According to r2SCAN meta-GGA, Mn2 Na2 S6 Sn1 (C2/m) has a m* of holes at 6° from the a-axis of 1.8 m0, an effective mass of holes at 6° to the ab-plane normal of 8.4 m0 and a b-axis hole mass mh,b of 10 m0.